Relaxed structures from a DFT study of interstitial H in amorphous In-Ga-Sn-Zn oxide (In:Ga:Sn:Zn = 2:1:1:2)

They can include metastable forms and reference structures, such as a clean host or a free molecule. Learned potentials proposed many of the starting structures, and made any amorphous part.

A periodic cell (Ga10HIn20O85Sn10Zn20, charge -1), relaxed in r2SCAN:
146
Lattice="12.1761 0 0 0 12.1761 0 0 0 12.1761" pbc="T T T"
O 11.073 9.747 0.038
O 8.492 11.911 0.059
Zn 3.219 5.321 0.159
Sn 6.455 9.71 0.156
O 0.319 0.376 0.261
Ga 6.613 3.872 0.346
H 8.077 8.053 0.335
In 10.046 2.429 0.421
O 4.777 3.835 0.417
O 8.962 8.083 0.728
O 3.012 11.703 0.693
O 7.636 2.409 0.881
In 6.707 0.51 0.972
O 2.3 2.344 0.98
O 1.572 8.037 1.114
Zn 9.864 10.957 1.1
Ga 6.056 6.735 1.174
Zn 0.75 3.53 1.308
O 1.618 5.196 1.335
O 7.21 5.275 1.44
In 9.453 5.944 1.403
O 4.25 6.443 1.515
Zn 3.543 8.263 1.521
O 11.241 7.079 1.618
Zn 12.02 9.054 1.605
Ga 3.905 2.881 1.698
O 10.287 0.92 1.857
O 6.517 8.346 1.901
O 5.658 10.919 1.904
O 9.861 3.904 1.983
O 4.798 1.349 2.259
In 0.157 0.521 2.458
Sn 0.792 6.596 2.466
O 11.643 10.729 2.488
O 8.603 10.584 2.607
Sn 3.827 11.616 2.553
Zn 8.19 2.838 2.73
Zn 8.424 8.586 2.721
O 3.257 9.661 2.845
O 7.199 0.693 3.146
O 0.356 2.635 3.081
O 3.484 3.766 3.239
O 8.677 6.691 3.247
Zn 4.017 5.615 3.4
O 2.233 0.489 3.455
O 6.48 3.425 3.497
O 0.542 8.393 3.63
In 9.313 0.229 3.666
In 6.71 10.772 3.725
O 2.411 6.656 3.831
In 10.877 3.629 4.018
O 11.918 5.577 3.966
O 5.599 6.519 4.042
In 7.271 5.321 4.073
Sn 5.731 1.688 4.239
O 9.984 8.79 4.244
O 9.239 2.243 4.286
In 2.146 2.588 4.346
O 4.832 11.761 4.391
O 11.282 0.192 4.549
Sn 2.394 8.72 4.475
In 11.752 10.17 4.5
O 7.129 9.012 4.753
O 9.306 4.792 4.873
In 10.141 6.73 4.856
Ga 5.739 7.899 5.234
O 1.594 10.424 5.177
O 8.322 11.36 5.261
O 3.998 1.888 5.378
O 4.12 8.703 5.472
In 1.161 5.935 5.603
In 2.875 12.02 5.582
O 1.553 3.948 5.779
Sn 8.92 9.454 5.837
O 6.905 1.733 5.923
Ga 11.383 1.223 6.129
In 8.476 3.256 6.117
O 7.016 4.807 6.095
O 11.013 3.053 6.175
O 1.705 7.809 6.239
O 1.082 1.159 6.329
O 10.904 9.817 6.425
O 4.084 5.598 6.538
O 11.411 6.491 6.579
O 8.85 7.564 6.635
O 6.006 7.531 7.046
Zn 3.002 4.11 7.117
Zn 3.59 7.511 7.077
In 7.799 0.061 7.164
Zn 4.99 1.852 7.211
Zn 12.151 8.176 7.191
O 10.166 0.441 7.316
O 5.715 0.085 7.612
Zn 12.165 4.148 7.569
Sn 5.858 5.454 7.586
O 8.143 10.078 7.593
O 2.833 11.759 7.599
O 3.225 2.465 8.097
O 8.616 2.844 8.147
O 1.625 5.32 8.078
Zn 9.93 6.397 8.114
O 5.776 3.468 8.166
In 11.081 10.91 8.234
Sn 7.572 8.229 8.335
Sn 1.687 1.12 8.362
O 0.221 9.268 8.645
O 7.459 6.172 8.724
O 3.296 8.357 8.748
O 0.213 2.554 8.801
In 2.142 10.102 8.807
O 10.759 4.794 8.891
Zn 10.359 2.771 9.027
O 4.591 5.891 9.191
O 0.613 11.811 9.212
O 7.684 0.522 9.334
O 9.396 7.943 9.287
Sn 7.09 2.598 9.432
Ga 2.742 5.711 9.467
O 6.297 9.133 9.597
In 5.536 11.82 9.603
O 3.631 11.099 9.962
Zn 3.888 2.798 10.056
O 10.249 11.073 10.092
In 4.785 7.782 10.192
O 5.466 1.773 10.288
O 2.269 1.543 10.4
Ga 9.041 0.15 10.547
Zn 0.994 3.162 10.515
O 2.654 4.226 10.628
Zn 7.749 5.906 10.614
O 9.664 1.919 10.652
O 7.295 4.001 10.819
Zn 11.215 5.244 10.765
O 12.044 7.048 10.825
O 2.817 6.843 10.983
O 1.627 9.714 11.078
Zn 12.068 11.092 11.105
In 10.257 8.124 11.156
Ga 1.351 7.896 11.421
O 9.516 5.914 11.471
O 6.268 6.873 11.508
Ga 3.311 10.425 11.581
O 5.743 11.573 11.643
O 11.792 3.592 11.845
Ga 2.017 0.897 12.077
O 4.404 9.031 12.063

A periodic cell (Ga10HIn20O85Sn10Zn20, charge -1), relaxed in HSE06:
146
Lattice="12.1761 0 0 0 12.1761 0 0 0 12.1761" pbc="T T T"
O 11.057 9.737 0.026
Sn 6.466 9.706 0.126
O 8.526 11.938 0.059
Zn 3.208 5.334 0.158
O 0.339 0.361 0.288
Ga 6.621 3.862 0.335
In 10.052 2.43 0.438
O 4.789 3.826 0.414
H 8.082 8.105 0.388
O 3.033 11.703 0.697
O 8.971 8.073 0.76
O 7.625 2.398 0.892
In 6.744 0.485 0.985
O 2.317 2.345 0.983
O 1.562 8.036 1.108
Zn 9.846 10.933 1.108
Ga 6.056 6.732 1.16
Zn 0.766 3.53 1.317
O 1.612 5.205 1.351
O 7.206 5.266 1.429
In 9.44 5.94 1.421
O 4.249 6.449 1.507
Zn 3.543 8.272 1.508
O 11.237 7.061 1.619
Zn 12.007 9.05 1.599
Ga 3.926 2.874 1.691
O 10.289 0.946 1.885
O 6.509 8.325 1.908
O 5.663 10.925 1.912
O 9.856 3.902 1.99
O 4.796 1.347 2.283
In 0.142 0.515 2.471
Sn 0.783 6.603 2.464
O 11.629 10.727 2.493
O 8.606 10.59 2.634
Sn 3.839 11.615 2.557
Zn 8.196 2.828 2.737
Zn 8.383 8.569 2.745
O 3.252 9.668 2.843
O 0.356 2.629 3.09
O 7.201 0.689 3.155
O 3.5 3.769 3.219
O 8.67 6.665 3.266
Zn 4.007 5.632 3.382
O 2.237 0.487 3.453
O 6.5 3.408 3.531
O 0.541 8.399 3.619
In 9.313 0.227 3.684
In 6.71 10.779 3.726
O 2.395 6.667 3.813
In 10.874 3.625 4.03
O 11.905 5.583 3.963
In 7.259 5.312 4.083
O 5.599 6.503 4.055
Sn 5.727 1.674 4.236
O 9.243 2.235 4.308
In 2.167 2.601 4.31
O 9.973 8.769 4.265
O 4.829 11.759 4.389
O 11.28 0.184 4.549
Sn 2.389 8.719 4.461
In 11.741 10.159 4.493
O 7.123 9.023 4.749
O 9.303 4.775 4.887
In 10.12 6.715 4.874
Ga 5.738 7.898 5.223
O 1.586 10.415 5.159
O 8.318 11.357 5.274
O 3.998 1.881 5.359
O 4.111 8.685 5.449
In 1.141 5.933 5.582
In 2.835 12.028 5.571
O 1.591 3.965 5.731
Sn 8.916 9.455 5.84
O 6.891 1.71 5.92
Ga 11.386 1.225 6.125
In 8.438 3.245 6.106
O 7.015 4.81 6.096
O 11.059 3.056 6.16
O 1.704 7.793 6.208
O 1.078 1.143 6.343
O 10.894 9.834 6.417
O 4.095 5.6 6.543
O 11.409 6.505 6.575
O 8.854 7.575 6.645
O 6.02 7.523 7.027
Zn 2.999 4.114 7.1
Zn 3.589 7.515 7.067
In 7.786 0.035 7.178
Zn 4.984 1.847 7.199
Zn 12.167 8.204 7.154
O 10.175 0.435 7.304
Zn 12.172 4.141 7.586
Sn 5.855 5.462 7.576
O 8.127 10.062 7.585
O 2.834 11.766 7.584
O 5.728 0.098 7.653
O 3.218 2.462 8.092
O 8.615 2.862 8.133
O 5.782 3.476 8.141
O 1.628 5.311 8.069
Zn 9.955 6.405 8.129
In 11.11 10.932 8.224
Sn 7.575 8.208 8.326
Sn 1.691 1.121 8.359
O 0.253 9.301 8.602
O 7.441 6.163 8.717
O 3.305 8.373 8.737
O 0.221 2.546 8.801
In 2.165 10.116 8.803
O 10.773 4.796 8.912
Zn 10.35 2.791 9.04
O 4.575 5.892 9.173
O 0.634 11.819 9.206
O 7.701 0.564 9.338
O 9.379 7.923 9.311
Sn 7.085 2.616 9.404
Ga 2.736 5.703 9.464
O 6.304 9.072 9.581
In 5.519 11.887 9.637
Zn 3.867 2.803 10.049
O 3.639 11.11 9.968
O 10.269 11.109 10.07
In 4.784 7.77 10.178
O 5.465 1.809 10.262
O 2.266 1.536 10.411
Ga 9.06 0.174 10.545
Zn 0.987 3.142 10.522
O 2.641 4.231 10.629
Zn 7.734 5.9 10.612
O 9.705 1.925 10.674
O 7.317 3.976 10.813
Zn 11.207 5.25 10.793
O 12.029 7.064 10.834
O 2.798 6.846 10.965
O 1.63 9.718 11.075
Zn 12.065 11.091 11.107
In 10.235 8.103 11.178
Ga 1.344 7.904 11.416
O 9.504 5.916 11.493
O 6.231 6.828 11.497
Ga 3.311 10.425 11.579
O 5.76 11.601 11.651
O 11.797 3.589 11.862
O 4.403 9.036 12.047
Ga 2.027 0.894 12.094

A periodic cell (Ga10HIn20O85Sn10Zn20, charge -1), relaxed in r2SCAN:
146
Lattice="12.1761 0 0 0 12.1761 0 0 0 12.1761" pbc="T T T"
O 8.458 11.98 0.017
O 11.165 9.746 0.087
O 5.472 2.089 0.214
Zn 3.122 5.456 0.19
O 0.508 0.442 0.284
Ga 6.638 3.683 0.301
In 10.05 2.452 0.433
O 4.881 4.506 0.495
O 3.236 11.81 0.63
O 2.453 2.502 0.924
Zn 9.533 10.576 0.915
O 7.958 2.453 0.962
In 6.705 0.616 1.058
O 1.496 8.115 1.109
Ga 5.914 6.445 1.16
Zn 0.786 3.561 1.27
O 1.478 5.309 1.26
Ga 4.203 2.964 1.434
O 7.289 5.217 1.358
In 9.402 5.919 1.464
Zn 3.475 8.443 1.51
O 4.129 6.674 1.568
O 11.099 7.182 1.683
O 6.582 8.187 1.709
Zn 11.961 9.132 1.718
O 10.338 1.018 1.898
O 5.642 11.084 1.901
O 9.991 3.983 2.058
In 0.149 0.542 2.442
Sn 0.705 6.667 2.461
O 4.593 1.476 2.611
O 8.524 10.574 2.607
O 11.632 10.784 2.596
Sn 3.837 11.71 2.611
Zn 8.293 2.923 2.802
Zn 8.21 8.603 2.847
O 3.173 9.773 2.852
O 0.404 2.672 3.01
O 3.645 3.9 3.003
O 7.194 0.773 3.209
O 8.618 6.738 3.255
Zn 3.976 5.724 3.367
O 2.167 0.493 3.481
O 6.564 3.481 3.536
In 9.347 0.226 3.598
O 0.486 8.434 3.659
O 2.344 6.697 3.809
In 6.649 10.911 3.771
In 2.353 2.661 3.993
In 10.937 3.64 4.039
O 11.87 5.629 3.976
O 5.62 6.539 4.021
In 7.267 5.339 4.213
Sn 5.717 1.803 4.304
O 9.955 8.843 4.269
O 9.298 2.244 4.36
Sn 2.349 8.751 4.47
O 4.764 11.754 4.494
O 11.26 0.233 4.603
O 7.078 9.051 4.648
In 11.718 10.235 4.585
In 10.133 6.777 4.832
O 9.29 4.82 4.912
Ga 5.721 7.924 5.211
O 1.56 10.416 5.277
O 8.354 11.404 5.283
O 3.981 1.997 5.422
O 4.094 8.688 5.427
O 1.614 3.905 5.494
In 1.142 5.887 5.596
In 2.777 12.098 5.601
Sn 8.861 9.475 5.841
O 6.862 1.8 5.984
Ga 11.379 1.252 6.162
O 11.044 3.103 6.238
In 8.517 3.258 6.165
O 6.965 4.717 6.224
O 1.702 7.768 6.215
O 1.016 1.058 6.47
O 4.053 5.551 6.493
O 8.772 7.512 6.501
O 10.835 9.817 6.506
O 11.404 6.537 6.579
Zn 2.99 3.987 6.854
Zn 3.567 7.469 7
O 5.95 7.46 7.013
In 7.926 0.203 7.172
Zn 0.018 8.226 7.157
Zn 4.971 1.712 7.284
O 10.227 0.446 7.394
O 7.83 9.923 7.497
O 5.825 0.028 7.605
Sn 5.742 5.37 7.646
O 2.924 11.827 7.63
Zn 12.122 4.102 7.656
O 1.554 5.253 7.934
O 3.179 2.473 8.004
O 8.526 2.599 8.147
Zn 10.116 6.391 8.101
Sn 7.581 8.043 8.209
In 11.222 10.945 8.27
Sn 1.703 1.135 8.413
O 5.517 3.437 8.487
O 3.384 8.448 8.616
O 0.365 9.308 8.599
O 7.286 6.121 8.806
In 2.262 10.184 8.814
O 0.205 2.526 8.868
Zn 10.289 2.731 9.037
O 10.708 4.758 8.985
O 9.413 7.882 9.127
O 4.405 5.869 9.163
In 5.95 11.044 9.283
O 0.723 11.82 9.324
O 7.872 12.069 9.272
Ga 2.546 5.698 9.408
Sn 7.011 2.423 9.605
O 6.359 8.933 9.678
Zn 3.88 3.061 9.78
O 3.959 11.024 9.934
In 4.601 7.716 10.133
O 10.408 10.928 10.152
O 2.462 1.607 10.373
Ga 9.193 0.062 10.507
Zn 0.955 3.138 10.563
O 2.555 4.274 10.603
O 9.838 1.779 10.652
Zn 7.749 5.898 10.671
O 7.403 4.016 10.835
O 11.971 7.165 10.766
Zn 11.142 5.354 10.857
O 2.665 6.898 10.891
In 10.19 8.319 11.016
O 1.751 9.798 11.07
Zn 0.002 11.137 11.225
Ga 1.258 8.013 11.427
O 6.208 7.004 11.505
O 6.358 10.956 11.461
O 9.468 6.206 11.56
Ga 3.45 10.484 11.559
H 7.323 11.287 11.601
O 11.747 3.663 11.842
O 4.449 9 12.002
Sn 6.597 9.007 12.049
Ga 2.201 1.011 12.083
O 8.562 9.047 12.102

A periodic cell (Ga10HIn20O85Sn10Zn20, charge -1), relaxed in HSE06:
146
Lattice="12.1761 0 0 0 12.1761 0 0 0 12.1761" pbc="T T T"
O 8.423 11.99 0.009
O 11.131 9.736 0.082
O 5.488 2.088 0.238
Zn 3.121 5.456 0.196
O 0.525 0.436 0.301
Ga 6.636 3.683 0.297
In 10.05 2.449 0.45
O 4.875 4.494 0.504
O 3.244 11.802 0.635
O 2.463 2.5 0.92
Zn 9.486 10.566 0.889
O 7.966 2.468 0.972
In 6.716 0.634 1.077
Ga 5.922 6.453 1.148
O 1.487 8.109 1.104
Zn 0.799 3.56 1.285
O 7.288 5.223 1.336
O 1.477 5.314 1.281
Ga 4.207 2.958 1.444
In 9.398 5.905 1.484
Zn 3.468 8.438 1.499
O 4.145 6.676 1.567
O 11.094 7.167 1.689
O 6.597 8.189 1.681
Zn 11.957 9.136 1.706
O 10.344 1.019 1.907
O 5.655 11.109 1.91
O 9.998 3.982 2.072
In 0.152 0.544 2.449
Sn 0.695 6.673 2.463
O 4.604 1.472 2.622
O 8.538 10.575 2.617
O 11.685 10.785 2.604
Sn 3.85 11.709 2.615
Zn 8.299 2.93 2.814
O 3.187 9.772 2.85
Zn 8.192 8.593 2.867
O 0.41 2.666 3.027
O 3.648 3.889 3.013
O 7.201 0.779 3.218
O 8.611 6.72 3.268
Zn 3.973 5.725 3.359
O 2.185 0.499 3.483
In 9.35 0.229 3.605
O 6.582 3.482 3.574
O 0.491 8.431 3.654
O 2.337 6.704 3.794
In 6.658 10.921 3.77
In 2.36 2.661 4.004
O 11.861 5.633 3.978
O 5.627 6.536 4.033
In 10.938 3.638 4.051
Sn 5.721 1.802 4.305
In 7.26 5.34 4.25
O 9.957 8.827 4.279
O 9.306 2.241 4.371
Sn 2.35 8.748 4.454
O 4.767 11.742 4.487
O 11.254 0.223 4.6
O 7.073 9.061 4.642
In 11.723 10.231 4.578
In 10.121 6.765 4.845
O 9.284 4.81 4.927
Ga 5.722 7.93 5.211
O 1.565 10.408 5.257
O 8.354 11.395 5.282
O 3.994 1.983 5.413
O 4.087 8.674 5.412
O 1.643 3.933 5.481
In 1.129 5.894 5.579
In 2.771 12.087 5.591
Sn 8.872 9.474 5.835
O 6.863 1.78 5.98
Ga 11.379 1.246 6.157
O 11.077 3.098 6.219
In 8.496 3.244 6.159
O 6.968 4.717 6.246
O 1.702 7.76 6.191
O 1.016 1.05 6.466
O 4.069 5.557 6.514
O 8.778 7.522 6.502
O 10.836 9.835 6.495
O 11.405 6.549 6.576
Zn 2.985 4.005 6.87
Zn 3.564 7.477 6.993
O 5.965 7.465 7.005
Zn 0.03 8.253 7.126
In 7.916 0.174 7.171
Zn 4.969 1.703 7.276
O 10.224 0.434 7.376
O 7.843 9.908 7.481
O 5.828 0.02 7.614
O 2.916 11.825 7.613
Zn 12.132 4.095 7.665
Sn 5.744 5.38 7.655
O 1.562 5.256 7.939
O 3.173 2.464 8
O 8.531 2.623 8.141
Zn 10.131 6.398 8.108
Sn 7.584 8.045 8.203
In 11.223 10.958 8.274
Sn 1.704 1.132 8.4
O 5.506 3.452 8.482
O 3.368 8.456 8.612
O 0.367 9.331 8.575
O 7.276 6.137 8.805
In 2.259 10.194 8.811
O 0.21 2.516 8.865
O 10.725 4.763 8.996
Zn 10.279 2.752 9.058
O 9.4 7.871 9.143
O 4.407 5.891 9.161
In 5.946 11.046 9.288
O 0.738 11.822 9.304
O 7.879 12.032 9.256
Ga 2.555 5.696 9.411
Sn 7.005 2.438 9.586
O 6.347 8.933 9.654
Zn 3.867 3.049 9.774
O 3.957 11.016 9.928
In 4.59 7.733 10.115
O 10.431 11.002 10.157
O 2.454 1.597 10.376
Ga 9.17 0.086 10.504
Zn 0.958 3.118 10.565
O 2.553 4.272 10.596
O 9.809 1.803 10.671
Zn 7.74 5.895 10.673
O 7.375 4.018 10.826
O 11.965 7.167 10.78
Zn 11.142 5.348 10.875
O 2.66 6.899 10.887
In 10.177 8.282 11.037
O 1.748 9.797 11.072
Zn 12.168 11.143 11.234
Ga 1.258 8.014 11.423
O 6.196 7.015 11.492
O 6.344 10.932 11.451
O 9.463 6.194 11.584
Ga 3.448 10.485 11.553
H 7.289 11.284 11.601
O 11.751 3.648 11.856
O 4.444 9 11.989
Sn 6.588 8.996 12.025
Ga 2.212 1.005 12.091
O 8.54 9.055 12.054
